intermetallic SrCaAg4In2 [R-3m] was studied in DFT (r2SCAN), where its hyperbolic spectral bandwidth Δ(ħω) equals 0.00 eV and its average interband ε₂ between 800 and 2500 nm equals 29.
Within DFT (r2SCAN), Y3ZrP4 [Cmmm] is found to have a hyperbolic spectral bandwidth Δ(ħω) of 0.00 eV and an average interband ε₂ between 800 and 2500 nm of 3.3.
Within DFT (r2SCAN), intermetallic Mg5VRh6 [Cmmm] is found to have a hyperbolic spectral bandwidth Δ(ħω) of 0.00 eV and an average interband ε₂ between 800 and 2500 nm of 33.
GeTeSe [Pmm2] was studied in r2SCAN+rVV10, where its hyperbolic spectral bandwidth Δ(ħω) equals 0.41 eV and its average interband ε₂ between 800 and 2500 nm equals 2.0.